Simulation summary

## FeCl₂, nanosheet
DFT-r2SCAN results
density of states N(E) averaged over approximately EF ± 0.2 eV: 0.751 states/eV per atom
near-EF spin polarization: -100 %
maximum local spin moment: 3.614 μB

## Cr₃Mn₇Al₁₆ (#160)
DFT-PBE results
ΔEf: -0.15 eV per atom

## Ni₃Sn₂Bi₂ (#12), biaxially strained by -0.75% in the (001) plane
DFT-PBEsol results
density of states N(E) averaged over approximately EF ± 0.2 eV: 0.457 states/eV per atom
energy relative to the unstrained structure: 1.001 meV per atom
mean in-plane stress (negative in compression): -1.097 GPa

## kochkarite (PbBi₄Te₇), (0001) biaxial strain, ε∥ = +1.5%, ε⊥ = 0
PET-OMAD-S+D3(BJ) (machine-learned potential) results
energy relative to the unstrained structure: 3.832 meV per atom
mean in-plane stress (negative in compression): 1.251 GPa

## CdInAlO₄ (#74), biaxially strained by +1.5% in the (001) plane
optB86b-vdW results
direction-averaged hole mass mh (harmonic mean): 1.341 m0

## Na₂CO₃ (#12), biaxially strained by +1.5% in the (001) plane
DFT-r2SCAN results
softest optical mode frequency at q = 0 (negative if unstable): -54.63 1/cm
⟨ε∞⟩: 2.265
direction-averaged n(0): 1.505
lab value: unstrained Na2CO3 (C2/m): refractive index = 1.535 (powder)

## MoS₂, nanosheet, uniaxial strain of +2% parallel to the shortest primitive vector, no Poisson relaxation
PET-OMAD-S (machine-learned potential) results
energy relative to the unstrained structure: 4.342 meV per atom
uniaxial stress (tension positive): 2.438 N/m

## HfSiO₄ (#3), shear strain of +4.5% between the [001] and [010] directions
PET-OMat-S (machine-learned potential) results
energy relative to the unstrained structure: 1.947 meV per atom
shear stress: 0.794 GPa